With LC-ωPBE-D3(BJ)/SMD//B3LYP-D4, we obtain for the aqueous cleavage of the Si-H bond of SiH-H on an edge of a ten-atom cage cut from silicon and capped with H, as on a (100) face (a cluster model of silicon) by acid hydrolysis with H3O⁺ (3 further explicit waters, etchant at 1 mol/L, direct path with no adduct) (remark: this method missed its lab check; probably too high, as the hydronium must stay beside the bond) a Gibbs energy barrier at 25 °C (largest rise from the reactants or any minimum reached first) of 131.9 kJ/mol and a log10 of the Eyring rate per bond in s⁻¹ (25 °C, 1 mol/L of etchant) of -10.3.
With PBE0-D3(BJ)/SMD//B3LYP-D4, we obtain for the aqueous oxidation of the Si-Si bond of Si(SiH3)(OH)2-SiH3 (a cluster model of silicon) by H2SO5 (3 further explicit waters, etchant at 1 mol/L, its parts already together, one-step oxidation) (remark: this method missed its lab check) a Gibbs energy barrier at 25 °C (largest rise from the reactants or any minimum reached first) of 86.4 kJ/mol and a log10 of the Eyring rate per bond in s⁻¹ (25 °C, 1 mol/L of preassociated etchant) of -2.3.
Calculations on Ge–H cleavage through NH$_{3}$-assisted water attack on GeH$_{3}$-H in aqueous solution (3 further explicit waters, etchant at 1 mol/L, direct path with no adduct) with LC-ωPBE-D3(BJ)/SMD//B3LYP-D4 (remark: this method missed its lab check; ωB97M-V's barriers for Ge and SiGe are far above those from measured etch rates) yield a Gibbs energy barrier at 25 °C (largest rise from the reactants or any minimum reached first) of 150.5 kJ/mol and a log10 of the Eyring rate per bond in s⁻¹ (25 °C, 1 mol/L of etchant) of -13.6.
With LC-ωPBE-D3(BJ)/SMD//B3LYP-D4, we obtain for HCl attack on an Al(OH)$_{2}$(H$_{2}$O)-NHAl(OH)$_{2}$(H$_{2}$O) cluster representing AlN with Al–N bond rupture in aqueous medium (3 further explicit waters, etchant at 1 mol/L, its parts already together, direct path with no adduct) (remark: this method missed its lab check; the metal has fewer neighbors than in many solids, so may react far more easily than its film; the metal may hold too few waters; ωB97M-V's barriers on metals are below measured ones; forms with a further bridge, which can be much lower, were left out) a Gibbs energy barrier at 25 °C (largest rise from the reactants or any minimum reached first) of 61.8 kJ/mol and a log10 of the Eyring rate per bond in s⁻¹ (25 °C, 1 mol/L of preassociated etchant) of 2.0.
Calculations on the aqueous cleavage of the In-O bond of In(OH)2(H2O)-OIn(OH)2(H2O) (a cluster model of In2O3) by Cl⁻ (3 further explicit waters, etchant at 1 mol/L, a path on which the metal first binds the new group) with ωB97M-V/SMD//B3LYP-D4 (remark: this method missed its lab check; the metal has fewer neighbors than in many solids, so may react far more easily than its film; the metal may hold too few waters; ωB97M-V's barriers on metals are below measured ones; forms with a further bridge, which can be much lower, were left out) yield a Gibbs energy barrier at 25 °C (largest rise from the reactants or any minimum reached first) of 42.1 kJ/mol and a log10 of the Eyring rate per bond in s⁻¹ (25 °C, 1 mol/L of etchant) of 5.4.
Calculations on Si–C bond cleavage in the low-k organosilicate cluster model Si(OSiH$_{3}$)(OH)$_{2}$–CH$_{3}$ by OH⁻ with N(CH$_{3}$)$_{4}$⁺ in aqueous solution (3 further explicit waters, etchant at 1 mol/L, its parts already together, associative path) with r2SCAN-D4/SMD//B3LYP-D4 (remark: this method missed its lab check; B3LYP-D4 and ωB97M-V disagree, so the saddle may be misplaced) yield a Gibbs energy barrier at 25 °C (largest rise from the reactants or any minimum reached first) of 133.6 kJ/mol and a log10 of the Eyring rate per bond in s⁻¹ (25 °C, 1 mol/L of preassociated etchant) of -10.6.
Calculations on the reaction in which H$_{2}$O$_{2}$ oxidizes the Si-Si bond of the silicon model cluster Si(SiH$_{3}$)F$_{2}$-SiH$_{3}$ in water (2 further explicit waters, etchant at 1 mol/L, multistep oxidation) with ωB97M-V/SMD//B3LYP-D4 (remark: this method missed its lab check) yield a Gibbs energy barrier at 25 °C (largest rise from the reactants or any minimum reached first) of 69.5 kJ/mol, a log10 of the Eyring rate per bond in s⁻¹ (25 °C, 1 mol/L of etchant) of 0.6 and a log10 of the second-order Eyring rate constant per bond in L mol⁻¹ s⁻¹ (25 °C, dilute limit) of 0.6.
Calculations on the Si(NH$_{2}$)$_{2}$(OH)-N(SiH$_{3}$)$_{2}$ + 2 HF reaction in water (Si–N cleavage, silicon nitride cluster model) (3 further explicit waters, etchant at 1 mol/L, its parts already together, associative path) with ωB97M-V/SMD//B3LYP-D4 (remark: this method missed its lab check; probably overstates the barrier, as another protonated group would leave first; ωB97M-V's Si-N barriers are far below those from measured etch rates) yield a Gibbs energy barrier at 25 °C (largest rise from the reactants or any minimum reached first) of 79.6 kJ/mol and a log10 of the Eyring rate per bond in s⁻¹ (25 °C, 1 mol/L of preassociated etchant) of -1.2.